First-principles data

harmonic transition-state theory on RPBE//rev-vdW-DF2 predicts that the surface reaction CH2CCHC(ads) + O(ads) → CHCCHC(ads) + OH(ads) on Ru(0001) has a log10 of the forward rate constant in s⁻¹ (200 °C, per site at unit coverages) of -2.4, a log10 of the forward rate constant in s⁻¹ (300 °C, per site at unit coverages) of 0.4, a log10 of the forward rate constant in s⁻¹ (400 °C, per site at unit coverages) of 2.3 and a log10 of the backward rate constant in s⁻¹ (300 °C, per site at unit coverages) of 3.7.